1. Cu2GaSe2I in Cmc21, orthorhombic: r2SCAN+rVV10 formation energy per atom -0.41 eV per atom
2. NiHfN2 in P4/mmm: r²SCAN magnetization M 0.00 μB/atom